compound, symmetry, method, result
CaCuSbSe3, P21/m, DFT (r2SCAN), hole mass along the b-axis 0.42 m0
Sn9Au4Ca11, "Cmmm, No. 65", DFT (r2SCAN), minimum Ca–Au interatomic distance 2.96 Å; minimum Au–Sn interatomic distance 3.03 Å; minimum Ca–Sn interatomic distance 3.28 Å
Ca4LaAg5, P4/mmm, DFT (r2SCAN), imaginary part of the interband dielectric function at 3 eV 4.8; imaginary part of the interband dielectric function at 5 eV 3.4
ZnAg3Y2, "Fmmm, No. 69", DFT (r2SCAN), minimum Ag–Zn interatomic distance 2.61 Å; minimum Y–Ag interatomic distance 3.16 Å
Pd4CaSi12, "Im-3, No. 204", DFT (r2SCAN), Vzz(Ca) 0.00 ×10²¹ V/m²; Vzz(Pd) 1.86 ×10²¹ V/m²; EFG asymmetry parameter η at the Pd site 0.00; absolute value of the nuclear quadrupole coupling constant of palladium 29.7 MHz; position of the highest-frequency peak in the palladium NQR spectrum 8.90 MHz; Vzz(Si) -1.85 ×10²¹ V/m²
C12H15BrN2O2, P21/m, r2SCAN+rVV10, B/G ratio 2.54; longitudinal wave velocity 3.36 km/s; speed of sound (transverse waves) 1.71 km/s; vm 1.92 km/s; θ_Debye 278 K; lower limit of lattice thermal conductivity 0.90 W/m-K
Ni13Y3B2, "P6/mmm, No. 191", DFT (r2SCAN), C11 275 GPa; C12 110 GPa; C13 110 GPa; C33 321 GPa; C44 76.1 GPa
Sr2ZnBiSb, Cmc21, r2SCAN+rVV10, Vzz(Zn) -2.31 ×10²¹ V/m²; EFG asymmetry parameter η at the Zn site 0.77; absolute value of the nuclear quadrupole coupling constant of zinc 6.82 MHz; position of the highest-frequency peak in the zinc NQR spectrum 1.87 MHz; Vzz(Bi) -48.1 ×10²¹ V/m²; EFG asymmetry parameter η at the Bi site 0.72
RaSrMgSb2, Cmc21, r2SCAN+rVV10, minimum Mg–Sb interatomic distance 2.88 Å; minimum Sr–Sb interatomic distance 3.29 Å; minimum Ra–Sb interatomic distance 3.61 Å
C5H3N3OS, "C2/c, No. 15", r2SCAN+rVV10, mean C Bader volume 10.2 Å^3; mean H Bader volume 5.8 Å^3; mean O Bader volume 18.4 Å^3; mean N Bader volume 13.8 Å^3; mean S Bader volume 24.3 Å^3
SiH3F, "P21/c, No. 14", hybrid DFT (HSE06), computed bandgap 7.23 eV
AgMgBa, "Pnma, No. 62", DFT (r2SCAN), unscreened plasma frequency 3.12 eV; RMS Fermi velocity 3.84 ×10⁵ m/s; product of electrical resistivity ρ and carrier mean free path λ 21.9 ×10⁻¹⁶ Ω m²; lowest plasma frequency ωp 2.40 eV; plasma frequency along the direction where it is highest 3.86 eV; resistivity × MFP along the best axis 14.7 ×10⁻¹⁶ Ω m²
Pt4Pd2Ta, "C2/m, No. 12", DFT (r2SCAN), C44 115 GPa; C55 73.3 GPa; C66 118 GPa; C15 -15.1 GPa; C25 -1.8 GPa; C35 22.3 GPa
CrMnLiF6, "P-31c, No. 163", r2SCAN+U, cell volume per atom 11.6 Å³/atom
Y3Ir7B2, R-3m, DFT (r2SCAN), reflectance at 450 nm 56 %; reflectance at 550 nm 61 %; reflectance at 633 nm 63 %; reflectance at 650 nm 63 %
CaMg2Ti2O7, Cmc21, DFT (r2SCAN), mh* (∥ c) 2.5 m0; a-axis hole effective mass 3.0 m0; hole mass along the b-axis 3.9 m0